Simulation summary

GGA-PBEsol run on Ag₃Ga₂ (P-3m1) finished: density of states within about 0.2 eV of the Fermi energy = 0.255 states/eV per atom
HSE run on TaV₂C (Cmcm) finished: density of states within about 0.2 eV of the Fermi energy = 0.255 states/eV per atom, Hill-averaged shear modulus GH = 176.8 GPa, isotropic Young's modulus in the Voigt–Reuss–Hill (VRH) scheme = 439.0 GPa, polycrystalline Poisson's ratio ν (Hill average) = 0.242, polycrystalline P-wave velocity = 7.028 km s⁻¹, vt (polycrystal) = 4.101 km s⁻¹
r2SCAN+SOC run on Cu₂HgGeS₂Te₂ (Fmm2), +1.6% biaxial strain in the (010) plane, other dimensions held finished: density of states within about 0.2 eV of the Fermi energy = 0.074 states/eV per atom, E(ε) − E(0) = 4.975 meV per atom, ⟨σ∥⟩ (tension positive) = 1.981 GPa
vdW-DF-cx run on CaIr₂SiSn (I4mm) finished: density of states within about 0.2 eV of the Fermi energy = 0.303 states/eV per atom
AM05 run on Y₂RhAuAl₄ (Amm2) finished: density of states within about 0.2 eV of the Fermi energy = 0.481 states/eV per atom
r2SCAN+D3(BJ)-ATM+SOC run on Au₃AgZn₄ (R-3m), +2.25% shear strain between [0001] and [11-20] finished: density of states within about 0.2 eV of the Fermi energy = 0.233 states/eV per atom
HSE12s+SOC run on CaCuNiP₂ (I-4m2) finished: density of states within about 0.2 eV of the Fermi energy = 0.190 states/eV per atom
r2SCAN+rVV10 run on TaZrN2 (Pmc21) finished: density of states within about 0.2 eV of the Fermi energy = 0.293 states/eV per atom